## CsCu3Se2 (C2)
HSE06 hybrid DFT results
average volume per atom: 34.2 Å3/atom

## Cu2GaTe2I (I-4m2, no. 119)
r²SCANh results
average volume per atom: 27.4 Å3/atom

## RbTh2Se6 (Immm)
HSEsol results
average volume per atom: 28.9 Å3/atom

## Mg3Pd2Bi intermetallic (P4/mmm, no. 123)
r2SCAN meta-GGA results
average volume per atom: 19.4 Å3/atom

## lithium cadmium niobium oxide Li3CdNb2O4 (R-3m, no. 166)
r2SCAN meta-GGA results
average volume per atom: 11.4 Å3/atom

## cesium lithium cobalt hydride CsLi2CoH6 (Cmmm, no. 65)
DFT (PBE) results
average volume per atom: 13.0 Å3/atom

## LuAuBi intermetallic (Pnma, no. 62)
r2SCAN meta-GGA results
average volume per atom: 25.0 Å3/atom

## V5Mn4Cu (P4/mmm)
r2SCAN meta-GGA results
average volume per atom: 13.2 Å3/atom

## potassium nickel fluoride K3NiF6 (P2_1/c, no. 14)
r²SCAN+U results
average volume per atom: 15.8 Å3/atom

## Li4VO4F (P-1, no. 2)
r2SCAN meta-GGA results
average volume per atom: 10.6 Å3/atom

## Rb2SiI6 (P4/mnc, no. 128)
r²SCAN+rVV10 results
average volume per atom: 38.8 Å3/atom

## lithium zinc beryllium selenide Li2ZnBe2Se4 (P-4m2, no. 115)
r²SCANh results
average volume per atom: 18.3 Å3/atom